Calculated properties

We ran r²SCAN+rVV10 on PbHgSe2 (space group R3m) and found that its energy of formation is -0.24 eV per atom.
When BaMg2As2 (space group I4/mmm, #139) is calculated with r2SCAN meta-GGA, the volume is 25.8 Å³ per atom.
When paraelectric barium aluminate (+1.5% [1-100] uniaxial strain, lateral dimensions fixed) is calculated with HSE06 hybrid DFT, the calculated band gap is 5.53 eV. Experimentally, unstrained BaAl2O4 (P63) has a band gap of 5.8 eV (approximate).
We ran Stillinger-Weber (force field) on mercury sulfide (HgS) (space group P6_3mc, #186) and found that its lowest optical phonon at the zone centre (negative if imaginary) is 20.36 cm⁻¹.
We ran HSE06 hybrid DFT on Na2AuCoO4 (space group Cm, #8) and found that its largest spin moment on one atom is 1.738 μB.
We ran PBEsol+D3(BJ) on KNa2P (space group Fm-3m, #225) (remark: without LO-TO splitting) and found that its top optical phonon is 192 cm⁻¹.
When NbS2 (space group C2/m) is calculated with r²SCAN+D3(BJ), the volume is 19.3 Å³ per atom.
When In4GaSb5 (space group R3m) is calculated with r2SCAN meta-GGA, the density of states within about 0.2 eV of the Fermi level is 0.031 states/eV per atom.
We ran HSE06 hybrid DFT on TiPtPd (space group P4/nmm, #129) and found that its calculated band gap is 0.00 eV.
When Ti2TaNbC4 (space group P2/m, #10) is calculated with r²SCAN+SOC, the volume is 10.7 Å³ per atom.
We ran r²SCAN+D3(BJ)-ATM on NaLa2TaS6 (space group R3) (remark: doubtful: it includes the strain energy of another functional's geometry) and found that its energy of formation is -1.89 eV per atom.
When TiAg3 (space group P63/mmc) (-1% biaxial strain in the (0001) plane) is calculated with r²SCAN-L, the net moment is 0.38 μB per atom.
When Cu3TaS3Te (space group R3m, #160) (under +3.38% shear between [0001] and [1-100]) is calculated with DFT (PBEsol) (remark: without LO-TO splitting), the top optical phonon is 412 cm⁻¹.
When Sc2PO (space group R-3m, #166) is calculated with r2SCAN meta-GGA, the volume is 14.7 Å³ per atom.
When Ga5NAs4 (space group I-4, #82) is calculated with HSE06 hybrid DFT, the energy of formation is -0.38 eV per atom.
We ran DFT (PBEsol) on Ti2WAl3 (space group R-3m, #166) and found that its energy of formation is -0.22 eV per atom.
We ran DFT (PBEsol) on YIn2AlN4 (space group Pm, #6) (remark: doubtful) and found that its mean electronic relative permittivity is 6.931 and its long-wavelength refractive index (mean over directions) is 2.633.
When LaYSn2 (space group P4/mmm, #123) is calculated with rMS-RPBEl, the volume is 28.6 Å³ per atom.
We ran DFT (PBEsol) on Al4GeSb2Te (space group I-42m, #121) (remark: doubtful) and found that its static permittivity is 13.8.
We ran DFT-LDA on Al2S2Se (space group Imm2, #44) and found that its hole mass (harmonic mean over directions) is 0.743 m_e.
We ran DFT (PBEsol) on strontium thioaluminate (SrAl2S4) (space group I422, #97) ((110) biaxial strain, ε = +0.8%) and found that its volume is 23.0 Å³ per atom.
When K2NaBi (space group F-43m, #216) is calculated with DFT (PBEsol) (remark: doubtful: the gap is so narrow that the bands may be crossed or inverted), the calculated band gap is 0.12 eV.
When ZnCrF6 (space group R-3) (+2.4% uniaxial strain along [0001], other dimensions held) is calculated with HISS, the lowest optical phonon at the zone centre (negative if imaginary) is 82.25 cm⁻¹.
We ran DFT (PBEsol) on Ta2WReP4 (space group P-6m2, #187) and found that its calculated band gap is 0.00 eV.